| formula | space group | method | result |
|---|---|---|---|
| BaGd₂S₄ | Pnma | r2SCAN+rVV10 | Ba RMS displacement per axis at 298 K 0.093 Å; Gd RMS displacement per axis at 298 K 0.086 Å; S RMS displacement per axis at 298 K 0.092 Å |
| ordered CuIn₀.₅Al₀.₅S₂ | I4̄ | r2SCAN | Cu RMS displacement per axis at 298 K 0.126 Å; In RMS displacement per axis at 298 K 0.099 Å; Al RMS displacement per axis at 298 K 0.091 Å; S RMS displacement per axis at 298 K 0.093 Å |